Simulation summary

r2SCAN meta-GGA predicts that Li2HfZr3N6 in C2/m, no. 12 has a net magnetic moment μ of 0.0 Bohr magnetons per atom.